Q: What does LAK on r2SCAN geometries give for an O atom (bonded to 4 Zn; 3.06 Å from the defect) at an O vacancy holding one H (charge +1; as H on metal; the missing O was bonded to 1 In and 3 Zn; nearest metals In at 2.0 Å, Zn at 2.1 Å, Zn at 2.3 Å, Zn at 3.1 Å and Zn at 3.2 Å) in amorphous In-Zn mixed oxide with a molar In-to-Zn ratio of 1:5 (remark: such values missed their lab check; a learned potential made the glass)?
A: The NQCC C_Q for ¹⁷O is 1.66 MHz.

Task: estimate the PBEsol result for randomly placed Zn atoms on Cu sites in copper [#225] (5.8 per 100 lattice sites).
Answer: typical nearest-neighbour Zn–Zn separation 3.25 Å, typical interatomic distance from zinc to the closest copper atom 2.52 Å and typical nearest-neighbour Cu–Cu separation 2.51 Å

Task: estimate the HSE06 ΔSCF on r2SCAN+rVV10 geometries result for a C atom (bonded to O and 2 C) of intact adsorbed hexafluoroacetylacetone (enol) on F-terminated monoclinic HfO₂(001) (7.6 bridging F/nm²) (coverage 0.95 per nm²) (remark: not checked against measurements; one of several forms of this termination; the surface is metastable, as it has a lower form; at best metastable, as a reacted form is lower).
Answer: relative C 1s binding energy (zero at C bonded to O and 2 C in Hhfac vapour, 1.23, 1.43 and 1.54 Å from the neighbouring heavy atoms) -2.25 eV

Task: estimate the RPBE on r2SCAN geometries result for Ir diffusing by the vacancy mechanism in hafnium mononitride [#225] (on N's site, paired with a vacancy of N, rich limits set by the pure elements or spontaneous vacancies, ignoring other compounds) (remark: the same calculation in r2SCAN missed its lab check; diffusion in real samples may be far faster).
Answer: Ea for diffusion, equilibrium cv, Hf-rich 2.93 eV and Ea for diffusion, equilibrium cv, N-rich 3.69 eV